Simulation summary

DFT (PBEsol) gives Ti diffusion along the coincidence interface of Cu(111) with Ti-terminated TiN(111) (4:3 lattice match, 30° rotation, strains of -2.4% and -2.4% in TiN) (remark: the same calculation in r2SCAN missed its lab check; an idealized interface; may depend on the cell's width) a diffusion barrier of the Ti_CuV_Cu pair along [-101] of 0.75 eV and a diffusion barrier of the Ti_CuV_Cu pair along [1-21] of 0.75 eV.